Calculated properties

SiH3–H bond-breaking step SiH4* → SiH3* + H* on Si-terminated NiSi2(111) with 1.7 PF3 nm⁻² preadsorbed, in-plane cell area 1.15 nm² / rev-vdW-DF2 (remark: not checked against measurements; an adsorbed state may be short-lived) / reaction energy (each species adsorbed separately) -0.80 eV
bare α-quartz SiO2(0001), closed by siloxane bridges, etch step (*O)3SiF + HF(g) + NH3(g) → (*O)2SiF2 + *OH + NH3(g) (HF breaking the Si-O back bond, with NH3 as the proton's relay; once the site has reacted with 1 HF), 1.44 nm² cell / r2SCAN+rVV10 / zero-point correction to the activation barrier (from the adsorbed state) -0.04 eV / zero-point correction to the transition-state energy (relative to the separated reactants) 0.12 eV / zero-point correction to the co-adsorption energy of both molecules before reaction 0.16 eV / zero-point correction to the reaction energy (from the separated reactants to the separated products) 0.09 eV
Ru thermal ALD process Ru(EtCp)2/O2 on Ru(10-11), doses: 10 Pa for 2 s then 100 Pa for 10 s, with 5 s purges / a mean-field microkinetic model on optB88-vdW//rev-vdW-DF2 (worse than guessing on published processes) (remark: this model missed its lab check; the model has no sink for the precursor's carbon, so any that stays limits growth; saturation is unsure, as dense layers rebuild the surface; no growth of Ru, with solid RuO2 favoured; that may be false, as this functional puts deposition too far uphill) / net Ru growth per cycle (100 °C) 0.00 atoms/nm²
reaction Al(N(CH3)2)(Cp)* → Al(Cp)* + N(CH3)2* on Al-terminated NiAl(100) / RPBE//rev-vdW-DF2 (remark: an adsorbate's ring lies on the surface, and has nearly left its metal) / activation barrier from the adsorbed reactant 1.07 eV
orthorhombic titanium silicide TiSi2 (space group Cmcm, #63), bismuth replacing silicon, lowest of the nonequivalent sites, elemental-reference or zero-vacancy-energy bounds for the rich limits, equilibrium with other compounds disregarded / r2SCAN (remark: not checked against measurements) / solution energy (Ti-rich, Bi from bulk Bi) 2.31 eV / solution energy (Si-rich, Bi from bulk Bi) 3.01 eV
cubic Y2O3, calcium replacing yttrium next to nitrogen replacing oxygen, charge +2, spin 1, on the Y site with 6 O at a mean 2.28 Å, about C1 symmetry, nucleus: O with 4 Y at 2.28 to 2.31 Å, 2.89 Å from the atom with the most spin / r2SCAN on HSE06 geometries / quadrupole coupling eQVzz/h of ¹⁷O 1.04 MHz / net spin on the atom (in its Voronoi cell) 0.029 electrons
luzonite Ga0.75Al0.25As (space group P-43m, #215), silicon interstitial defect, alloy with an ordered atomic arrangement / G0W0 from r2SCAN + r2SCAN relaxation energies (remark: a charge may not be stable; a lower state may be missing; not converged with the cell's size; not checked against measurements) / transition level above valence band (0/-2) 1.71 eV
corundum-type Ga2O3, carbon replacing oxygen, q = -1, spin 1/2, defects at 1×10²⁶ m⁻³, phonon-electron scattering omitted, mean over crystal directions / HSE06 (partly with r2SCAN force constants) + T-matrix and Boltzmann transport (remark: the same calculation in r2SCAN missed its lab check on dopants that give free carriers; the defect's scattering is probably a little low; leaves out scattering by the defect's spin or reorientation; the change in the bonds probably reaches beyond the atoms calculated) / reduction of the lattice thermal conductivity at 300 K 5.2 % / added thermal resistivity at 300 K 3.7 m K/kW
reaction Ru(Me-amd)2(CO)2* + H* → Ru(Me-amd)(CO)2* + HMe-amd* on Ru/Si-terminated CsCl-type RuSi(110), HMe-amd: N,N'-dimethylacetamidine, Me-amd: N,N'-dimethylacetamidinate / rev-vdW-DF2 (remark: this method missed its lab check; the saddle is only one stage's, and another may be higher; the barrier may be far too high, as the path may not begin at the reactant's lowest pose; DFT didn't follow the whole path) / activation barrier from the separately adsorbed reactants 0.72 eV
CHCF2(ads) → CCF2(ads) + H(ads) on the Rh(100) surface / rev-vdW-DF2 (remark: this method missed its lab check) / activation barrier from the adsorbed reactant 0.36 eV
bulk crystalline MgCl2 (space group R-3m), etch reaction MgCl2(s) + 2 PF3(g) → MgCl2(PF3)2(g) / rev-vdW-DF2//r2SCAN+rVV10 (remark: only r2SCAN+rVV10 has a lab check's verdict) / overall reaction energy per atom removed 1.95 eV
gaseous AlFBr2, name: dibromofluoroaluminium / G0W0@ωB97X-D3(BJ)//ωB97X-D3(BJ) (remark: not checked against measurements) / binding energy of occupied level 8 (counted from the highest, with levels of like energy grouped) 24.7 eV / binding energy of occupied level 9 (counted from the highest, with levels of like energy grouped) 36.7 eV